- MoO2(C2H5)Cl* → MoO2Cl* + C2H5* on Mo(110): rev-vdW-DF2 (remark: the barrier may be too low, as DFT didn't follow the whole path; an earlier saddle may be higher) Mo-C bond length in the transition state (breaking bond) 3.25 Å, transition-state imaginary-mode wavenumber with immobile slab atoms, sign dropped 26 cm^-1, net atomic Bader charges summed over the adsorbate in the transition state -2.42 e, zero-point energy correction to the forward activation energy -0.02 eV